Task: estimate the HSE06 on r2SCAN geometries result for an In atom (bonded to 4 O at 2.02 to 2.12 Å) in amorphous oxide with a metal composition of In:Ga:Zn = 3:1:1 (defect-free, quenched sample 7) (remark: such values missed their lab check, which had only other elements; a learned potential made the glass).
Answer: ¹¹⁵In quadrupolar coupling constant C_Q -270 MHz

Q: What does r2SCAN give for an In atom (bonded to 6 O; 3.71 Å from the defect) at interstitial H (charge -1; as H on metal; nearest metals Zn at 1.7 Å, In at 1.9 Å, In at 2.7 Å, In at 3.3 Å and Ga at 3.3 Å) in amorphous In-Ga-Zn oxide (In:Ga:Zn = 5:1:3) (remark: such values missed their lab check, which had only other elements; a learned potential made the glass; usually not the lowest form at this charge)?
A: The ¹¹⁵In quadrupolar coupling constant C_Q is 60 MHz and the quadrupolar asymmetry parameter η_Q is 0.30.

Task: estimate the HSE06 on r2SCAN geometries result for an In atom (bonded to 6 O at 2.12 to 2.23 Å) in a-InZnO (In:Zn = 1:1) (defect-free, quenched sample 6) (remark: such values missed their lab check, which had only other elements; a learned potential made the glass; the sign means little, as η is near 1).
Answer: ¹¹⁵In quadrupolar coupling constant C_Q -120 MHz

Task: estimate the HSE06 on r2SCAN geometries result for an In atom (bonded to 4 O; to 5 O without the defect; 2.99 Å from the defect) at interstitial H (charge -1; as a hydroxyl; nearest metals In at 2.5 Å, In at 2.6 Å, In at 2.8 Å, In at 3.0 Å and In at 3.3 Å) in a-InGaO (In:Ga = 3:1) (remark: such values missed their lab check, which had only other elements; a learned potential made the glass; it may ionize in a larger cell; metals trap two of the electrons, and in HSE06 such forms are almost never as stable as charge +1).
Answer: ¹¹⁵In quadrupolar coupling constant C_Q -128 MHz

Q: What does r2SCAN give for an In atom (with a share of the trapped electrons; neighbours O at 2.17, 2.19, 2.20 and 2.39 Å; nearest metal In at 2.97 Å; 1.95 Å from the defect) at an O vacancy with one H 3.6 Å away (charge -1; as H on metal; the missing O was bonded to 3 In and 1 Zn; the metals nearest to the vacant site are In at 1.7 Å, In at 2.0 Å, In at 2.3 Å, In at 3.5 Å and In at 3.9 Å) in amorphous In-Ga-Zn oxide (In:Ga:Zn = 10:1:1) (remark: such values missed their lab check, which had only other elements; a learned potential made the glass; it may ionize in a larger cell; metals trap two of the electrons, and in HSE06 such forms are almost never as stable as charge +1)?
A: The ¹¹⁵In quadrupolar coupling constant C_Q is -230 MHz and the quadrupolar asymmetry parameter η_Q is 0.76.

Task: estimate the HSE06 on r2SCAN geometries result for an In atom (bonded to 6 O; 3.45 Å from the defect) at interstitial H (charge +1; as a hydroxyl; nearest metals In at 2.6 Å, In at 2.6 Å, In at 2.6 Å, In at 2.8 Å and In at 3.4 Å) in a-InZnO (In:Zn = 5:1) (remark: such values missed their lab check, which had only other elements; a learned potential made the glass).
Answer: ¹¹⁵In quadrupolar coupling constant C_Q 172 MHz

Q: What does LAK on r2SCAN geometries give for an In atom (bonded to 5 O; 3.82 Å from the defect) at an O vacancy holding one H (charge +1; as H on metal; the missing O was bonded to 2 In and 1 Ga; nearest metals Ga at 1.8 Å, In at 2.2 Å, In at 2.3 Å, In at 3.6 Å and Ga at 3.7 Å) in amorphous oxide with a metal composition of In:Ga:Zn = 3:2:1 (remark: such values missed their lab check, which had only other elements; a learned potential made the glass)?
A: The ¹¹⁵In quadrupolar coupling constant C_Q is 253 MHz.

Task: estimate the r2SCAN result for an In atom (bonded to 5 O; to 6 O without the defect; 3.03 Å from the defect) at an O vacancy with one H 3.5 Å away (charge -1; as H on metal; the missing O was bonded to 3 In and 1 Zn; the metals nearest to the vacant site are Zn at 1.5 Å, Zn at 1.7 Å, Zn at 1.8 Å, Zn at 2.4 Å and Zn at 3.2 Å) in am-InGaZnO4 (remark: such values missed their lab check, which had only other elements; a learned potential made the glass; metals trap two of the electrons, and in HSE06 such forms are almost never as stable as charge +1; includes a lasting rearrangement of the glass).
Answer: ¹¹⁵In quadrupolar coupling constant C_Q -252 MHz and quadrupolar asymmetry parameter η_Q 0.82

Q: What does r2SCAN give for an In atom (bonded to 5 O; 3.64 Å from the defect) at interstitial H (charge -1; as a hydroxyl; nearest metals Ga at 2.4 Å, In at 2.5 Å, In at 2.6 Å, In at 2.6 Å and In at 2.9 Å) in a-InGaO (In:Ga = 2:1) (remark: such values missed their lab check, which had only other elements; a learned potential made the glass; it may ionize in a larger cell; metals trap two of the electrons, and in HSE06 such forms are almost never as stable as charge +1)?
A: The ¹¹⁵In quadrupolar coupling constant C_Q is 227 MHz and the quadrupolar asymmetry parameter η_Q is 0.58.

Task: estimate the LAK on r2SCAN geometries result for an In atom (bonded to 5 O; 2.74 Å from the defect) at interstitial H (charge -1; as a hydroxyl; nearest metals In at 2.6 Å, In at 2.7 Å, In at 2.9 Å, In at 3.2 Å and In at 3.2 Å) in am-In2O3 (remark: such values missed their lab check, which had only other elements; a learned potential made the glass; metals trap two of the electrons, and in HSE06 such forms are almost never as stable as charge +1; includes a lasting rearrangement of the glass).
Answer: ¹¹⁵In quadrupolar coupling constant C_Q -133 MHz

Q: What does LAK on r2SCAN geometries give for an In atom (bonded to 6 O; to 5 O without the defect; 2.57 Å from the defect) at an O vacancy holding two H (charge +2; as one H on metal and a hydroxyl; the missing O was bonded to 1 In, 1 Ga and 1 Zn; nearest metals Ga at 1.7 Å, In at 2.3 Å, Zn at 2.4 Å, In at 3.3 Å and Zn at 3.4 Å) in amorphous oxide with a metal composition of In:Ga:Zn = 2:1:2 (remark: such values missed their lab check, which had only other elements; a learned potential made the glass)?
A: The ¹¹⁵In quadrupolar coupling constant C_Q is 156 MHz.

Q: What does LAK on r2SCAN geometries give for an In atom (bonded to 5 O; 3.42 Å from the defect) at interstitial H (charge -1; as H on metal; nearest metals Ga at 1.5 Å, Ga at 2.3 Å, Ga at 2.9 Å, Ga at 3.3 Å and In at 3.4 Å) in a-InGaO (In:Ga = 1:5) (remark: such values missed their lab check, which had only other elements; a learned potential made the glass; usually not the lowest form at this charge)?
A: The ¹¹⁵In quadrupolar coupling constant C_Q is 258 MHz.